[DD-r2SCAN] 4H-silicon carbide, As(Si)–B(C), on the quasi-cubic site of C and the quasi-cubic site of Si, net spin 1 μB at charge +1 and 0 μB at charge 0 (remark: such values missed their lab check): PL band width W(0 K) for electron capture by the +1 state = 0.42 eV
[HSE] zinc blende ZnS (F-43m, #216), Sc(Zn) center, net spin 0 μB at charge +1 and 1 μB at charge 0 (remark: such values missed their lab check): PL band width W(0 K) for hole capture by the 0 state = 0.25 eV
[HSE] zinc blende ZnSe (F-43m, #216), Cu(Zn) center, net spin 1 μB at charge 0 and 0 μB at charge -1 (remark: such values missed their lab check): PL band width W(0 K) for electron capture by the 0 state = 0.15 eV, PL band width W(0 K) for hole capture by the -1 state = 0.14 eV
[r²SCAN] c-silicon, Bi(Si)–N(i), net spin 0 μB at charge +2 and 1 μB at charge +1 (remark: one charge would lose its carrier to a band; such values missed their lab check): PL band width W(0 K) for electron capture by the +2 state = 0.07 eV
[HISS] hexagonal lanthanum oxide, Co(La) center, net spin 6 μB at charge +2 and 5 μB at charge +1 (remark: the same atoms are lower as another defect; the spin is unsure; a lower electronic state was found; such values missed their lab check): PL band width W(0 K) for electron capture by the +2 state = 0.48 eV
[DD-r2SCAN] periclase (magnesium oxide), Pt(Mg) center, net spin 2 μB at charge 0 and 1 μB at charge -1 (remark: such values missed their lab check): PL band width W(0 K) for electron capture by the 0 state = 0.70 eV, PL band width W(0 K) for hole capture by the -1 state = 0.71 eV
[DD-r2SCAN] zinc blende SiGe, Cu(Si) center, an ordered alloy, net spin 1 μB at charge -2 and 0 μB at charge -3 (remark: such values missed their lab check): PL band width W(0 K) for hole capture by the -3 state = 0.09 eV
[HSE] zinc-blende GaAs (F-43m), vacancy of Ga next to interstitial H, net spin 1 μB at charge -1 and 0 μB at charge -2 (remark: such values missed their lab check): PL band width W(0 K) for electron capture by the -1 state = 0.12 eV, PL band width W(0 K) for hole capture by the -2 state = 0.09 eV
[HSE] hexagonal gallium nitride, Ca(Ga)–Mn(Ga), net spin 3 μB at charge 0 and 4 μB at charge -1 (remark: such values missed their lab check): PL band width W(0 K) for electron capture by the 0 state = 0.52 eV, PL band width W(0 K) for hole capture by the -1 state = 0.43 eV
[HISS] monoclinic zirconia (P2_1/c, #14), C(i) center, net spin 1 μB at charge -1 and 0 μB at charge -2, in a metastable form at charge -1 (remark: one charge is never the lowest (negative U); such values missed their lab check): PL band width W(0 K) for electron capture by the -1 state = 0.55 eV
[r²SCAN] wurtzite aluminum nitride (P6_3mc, #186), K(Al) center, net spin 1 μB at charge -1 and 0 μB at charge -2 (remark: such values missed their lab check): PL band width W(0 K) for electron capture by the -1 state = 0.52 eV, PL band width W(0 K) for hole capture by the -2 state = 0.38 eV
[HISS] hafnium oxide (Pca2_1, #29), La(Hf) center, net spin 3 μB at charge +2 and 2 μB at charge +1 (remark: the same atoms are lower as another defect; the spin is unsure; such values missed their lab check): PL band width W(0 K) for electron capture by the +2 state = 0.58 eV